When an O atom (bonded to 2 Ga and 1 Zn; 3.66 Å from the defect) at an O vacancy holding one H (charge -1; as H on metal; the missing O was bonded to 1 In and 2 Zn; nearest metals Zn at 1.9 Å, In at 2.2 Å, Zn at 2.4 Å, Ga at 3.0 Å and Zn at 3.5 Å) in amorphous InGaZnO4 is calculated with LAK on r2SCAN geometries (remark: such values missed their lab check; a learned potential made the glass; metals trap two of the electrons, and in HSE06 such forms are almost never as stable as charge +1), the quadrupole coupling C_Q of ¹⁷O is 5.71 MHz.